Computed values

| Formula | System | Functional | Voronoi spin population of the atom [electrons] |
|---|---|---|---|
| m-HfO$_{2}$ | defect pair of an interstitial F atom and Hf-site Nb, charge -2, spin 1, about C1 symmetry, nucleus: Hf with 7 O at 2.00 to 2.32 Å, 3.8 Å from the atom with the most spin | DD-PBE0 on HSE06 geometries | 0.015 |